{"compound": "Zr3NbS8", "space_group": "R-3m", "system": "neutral S vacancy (next to 1 Nb and 2 Zr), 24-atom cell, from the pure elements", "method": "r²SCAN+rVV10", "remark": "doubtful: it includes the strain energy of another functional's geometry", "formation enthalpy [eV]": 3.61}
{"compound": "Ca1 F6 Tc1", "space_group": "Fm-3m, #225", "system": "neutral v_Tc center, 32-atom cell, μi = μi(pure element)", "method": "PBEsol", "formation enthalpy [eV]": 11.11}
{"compound": "Mg14 Mn1 Y1", "space_group": "P-6m2, #187", "system": "neutral v_Mg center (next to 10 Mg and 2 Y), 32-atom cell, μi = μi(pure element)", "method": "r2SCAN", "remark": "doubtful: it includes the strain energy of another functional's geometry", "formation enthalpy [eV]": 0.85}
{"compound": "Hf1 Sc1 Zr6", "space_group": "P-6m2, #187", "system": "neutral v_Zr center (site 2 of 2), 24-atom cell, μi = μi(pure element)", "method": "PET-OMat-S (machine-learned potential)", "formation enthalpy [eV]": 2.33}
{"compound": "Al4TiGeO10", "space_group": "Amm2", "system": "neutral O vacancy (next to 3 Al and 1 Ti), 48-atom cell, from the pure elements", "method": "PBEsol", "formation enthalpy [eV]": 6.42}
{"compound": "V6PtNi", "space_group": "Pm-3", "system": "neutral Ni-on-V antisite, 32-atom cell, from the pure elements", "method": "vdW-DF2", "remark": "doubtful: it includes the strain energy of another functional's geometry", "formation enthalpy [eV]": -0.07}
{"compound": "B2 Ga2 O7 Sr1", "space_group": "Cmcm, #63", "system": "neutral v_Ga center, 48-atom cell, μi = μi(pure element)", "method": "SevenNet-l3i5 (machine-learned potential)", "formation enthalpy [eV]": 9.66}
{"compound": "YFBr2", "system": "neutral Br vacancy in a sheet, 36-atom cell, from the pure elements", "method": "HSE06", "formation enthalpy [eV]": 4.29}
{"compound": "Mo3 S8 Ti1", "space_group": "Pmm2, #25", "system": "neutral v_S center (site 1 of 4), 24-atom cell, μi = μi(pure element)", "method": "OFR2", "remark": "doubtful: it includes the strain energy of another functional's geometry", "formation enthalpy [eV]": 2.44}
{"compound": "Al4 Pd1 Pt3 Sr2", "space_group": "P-4m2, #115", "system": "neutral Pt_Al center (site 1 of 3), 30-atom cell, μi = μi(pure element)", "method": "vdW-DF2", "remark": "doubtful: it includes the strain energy of another functional's geometry", "formation enthalpy [eV]": 0.47}
{"compound": "ordered W0.5Mo2.5Al", "space_group": "P-4m2, #115", "system": "neutral v_Mo center (site 1 of 2), 32-atom cell, μi = μi(pure element)", "method": "r2SCAN", "formation enthalpy [eV]": 3.63}
{"compound": "ordered WReS0.5Se3.5", "space_group": "P1, #1", "system": "neutral F_i center, 24-atom cell, μi = μi(pure element)", "method": "r²SCAN+rVV10", "formation enthalpy [eV]": -2.02}
{"compound": "La2Ag4ZnGa3", "space_group": "P-4m2", "system": "neutral Zn-on-Ag antisite (site 2 of 3), 30-atom cell, from the pure elements", "method": "PBEsol", "formation enthalpy [eV]": -0.21}
{"compound": "Ga5 Sc1 Zn1", "space_group": "P4/mmm, #123", "system": "neutral Ga_Zn center, 28-atom cell, μi = μi(pure element)", "method": "r2SCAN", "formation enthalpy [eV]": 0.47}
{"compound": "Ge2 Zr3", "space_group": "P4/mbm, #127", "system": "neutral v_Zr center (4-fold site), supercell of 30 atoms, under zirconium-rich conditions", "method": "LDA", "remark": "doubtful: it includes the strain energy of another functional's geometry", "formation enthalpy [eV]": 3.37}
{"compound": "Ge1 Ni1 Ta1", "space_group": "P-62m, #189", "system": "neutral Ni_Ge center (next to 6 Ni and 3 Ta), 27-atom cell, μi = μi(pure element)", "method": "MACE-MPA-0 (machine-learned potential)", "formation enthalpy [eV]": 0.09}
{"compound": "Nb1 O4 Zr1", "space_group": "C2/m, #12", "system": "neutral Zr_Nb center, 36-atom cell, μi = μi(pure element)", "method": "r²SCAN+D3(BJ)-ATM+SOC", "remark": "doubtful: it includes the strain energy of another functional's geometry", "formation enthalpy [eV]": -2.53}
{"compound": "Al2 Ga2 N3 P1", "space_group": "R3m, #160", "system": "neutral v_N center (site 3 of 3), 32-atom cell, μi = μi(pure element)", "method": "MACE-MPA-0 (machine-learned potential)", "formation enthalpy [eV]": 3.71}
{"compound": "Ga4 In2 Se1 Te5", "system": "neutral Ga_In center (next to 1 Ga, 2 Se and 1 Te) in a sheet, 36-atom cell, μi = μi(pure element)", "method": "PBEsol", "formation enthalpy [eV]": -0.13}
{"compound": "Pt3In", "space_group": "C2/m", "system": "neutral N interstitial, 32-atom cell, Pt-rich", "method": "r²SCAN+SOC", "remark": "doubtful: it includes the strain energy of another functional's geometry", "formation enthalpy [eV]": 2.92}
{"compound": "As3 Ba2 Pd3", "space_group": "Immm, #71", "system": "neutral v_Pd center (site 2 of 4), 32-atom cell, μi = μi(pure element)", "method": "GAM", "remark": "doubtful: it includes the strain energy of another functional's geometry", "formation enthalpy [eV]": 0.91}
{"compound": "La2 Pt1 Si2", "space_group": "C2/m, #12", "system": "neutral v_Pt center, 30-atom cell, μi = μi(pure element)", "method": "PET-OMat-S (machine-learned potential)", "formation enthalpy [eV]": 2.70}
{"compound": "Mg3BN3", "space_group": "P4/mmm", "system": "neutral Mg vacancy (4-fold site), 56-atom cell, from the pure elements", "method": "r²SCAN+rVV10", "formation enthalpy [eV]": 4.84}
{"compound": "Ba1 Ir1 Zr1", "space_group": "P4/nmm, #129", "system": "neutral v_Ba center, 24-atom cell, μi = μi(pure element)", "method": "PET-OMAD-S (machine-learned potential)", "formation enthalpy [eV]": 1.62}
{"compound": "Fe1 P1 Ta4", "space_group": "P4/mcc, #124", "system": "neutral v_Fe center, 24-atom cell, μi = μi(pure element)", "method": "r2SCAN", "formation enthalpy [eV]": 2.25}
{"compound": "Bi2 Sb1 Sr4", "space_group": "I-42d, #122", "system": "neutral Sr_i center, 28-atom cell, μi = μi(pure element)", "method": "TM", "remark": "doubtful: it includes the strain energy of another functional's geometry", "formation enthalpy [eV]": 0.30}
{"compound": "Cu1 Mn1 Na1 Se2", "space_group": "Cm, #8", "system": "neutral Se_i center, 30-atom cell, μi = μi(pure element)", "method": "BLYP", "remark": "doubtful: it includes the strain energy of another functional's geometry", "formation enthalpy [eV]": 3.20}
{"compound": "Hg6 Se1 Te5", "space_group": "P2, #3", "system": "neutral v_Te center (site 1 of 3), 24-atom cell, μi = μi(pure element)", "method": "WC", "remark": "doubtful: it includes the strain energy of another functional's geometry", "formation enthalpy [eV]": 2.64}
{"compound": "Fe1 Pd4 Pt4", "space_group": "I4/mmm, #139", "system": "neutral v_Pd center, 27-atom cell, μi = μi(pure element)", "method": "r2SCAN", "remark": "doubtful: it includes the strain energy of another functional's geometry", "formation enthalpy [eV]": 1.27}
{"compound": "Ni1 Rh4", "space_group": "I4/m, #87", "system": "neutral Ni_Rh center, supercell of 30 atoms, under rhodium-rich conditions", "method": "r²SCAN+rVV10", "remark": "doubtful: it includes the strain energy of another functional's geometry", "formation enthalpy [eV]": 0.08}
{"compound": "Ag12 Au1 Sn3", "space_group": "Amm2, #38", "system": "neutral v_Ag center (site 6 of 7), 32-atom cell, μi = μi(pure element)", "method": "r2SCAN", "formation enthalpy [eV]": 0.64}
{"compound": "Zr2Zn3", "space_group": "P4/mbm", "system": "neutral Zr interstitial, 30-atom cell, Zr-rich", "method": "optB88-vdW", "remark": "doubtful: it includes the strain energy of another functional's geometry", "formation enthalpy [eV]": 0.94}